| compound | space group | system | lab value | functional | remark | magnetic moment [μB per atom] |
|---|---|---|---|---|---|---|
| Co4Ga | I4/m | -2.4% biaxial strain in the (001) plane | - | HSE06 | - | 1.32 |
| intermetallic Cr4TlGa | P4/nmm, #129 | - | - | r²SCAN+rVV10 | doubtful | 0.03 |
| intermetallic Np2Pt2Tl | P4/mbm, #127 | - | - | LDA (VWN) | not the ground state | 1.46 |
| intermetallic Fe4Rh | I4/m, #87 | - | Fe0.8Rh0.2 (alloy): saturation moment per atom 2.42 μB | r²SCAN-L | - | 2.30 |
| Sr2CoB2O6 | C2/m | -1.5% biaxial strain in the (001) plane | - | r2SCAN | - | 0.27 |
| FeRh2In | P4/mmm | spins 120° spiral | - | LDA | - | 0.00 |
| barium lanthanum manganese sulfide (BaLaMn2S5) | P4/mmm, #123 | +1.5% biaxial strain in (001), no Poisson relaxation | - | HSE06 | - | 1.00 |
| NiOBr | Pmmn, #59 | in the TiOBr lattice | - | LDA | - | 0.00 |
| intermetallic Ru3Co4Ga | P4/mmm, #123 | in the Fe3Co4Ga lattice | - | WC | - | 0.86 |
| Mn3AlTe6 | Pm | at 4.5 GPa | - | HSE06 | doubtful: the run may have ended in a false, metastable or unconverged electronic or spin state | 1.01 |
| HfMnRhFe | P-42m | - | - | PBEsol | - | 1.06 |
| intermetallic CoNi2 | Cmcm, #63 | - | - | HSE03 | - | 1.16 |
| BaLaNiSbO6 | Cm | at 8 GPa | - | PBEsol | - | 0.20 |
| intermetallic Co8Pt | I4/mmm, #139 | - | - | HLE17 | - | 1.59 |
| cuprous hexafluoroantimonate | P3m1, #156 | - | - | LDA+U | - | 0.08 |
| CmPd3 | Pm-3m, #221 | +3% [110] uniaxial strain | - | PBEsol | - | 0.00 |
| intermetallic VPd6Au2 | C2/m, #12 | [001]–[010] shear strain: +3% | - | PBEsol | - | 0.09 |
| barium yttrium cobalt oxide (BaYCo2O5) | P4/mmm, #123 | FM spin arrangement | - | HSE06 | - | 0.78 |
| TiW3C2N2 | P3m1, #156 | in the CrW3C2N2 lattice | - | OFR2 | - | 0.09 |
| barium copper oxide (Ba6Cu5O15) | R32, #155 | - | - | r2SCAN | - | 0.27 |
| intermetallic CrFeIr2 | Pmmm, #47 | +3% biaxial strain in (001), no Poisson relaxation | - | HSE06 | doubtful: the run may have ended in a false, metastable or unconverged electronic or spin state | 0.97 |
| intermetallic CeY2In3 | P4/mmm, #123 | - | - | HSE06 | - | 0.15 |
| nickel sulfide (Ni5S) | P-1, #2 | in the Pd5S lattice | - | HSE06 | doubtful: the cells may differ in a second way, such as a distortion that only some of them made, so their differences needn't come from the stated change | 0.73 |
| intermetallic Fe3Co3Ni2 | Fmmm, #69 | - | - | PBEsol | - | 1.71 |